Within PET-MAD corrected by r2SCAN, Cu8BaP4 (I4/m) is found to have a heat of fusion per volume of the cold crystal of 1.68 kJ/cm³.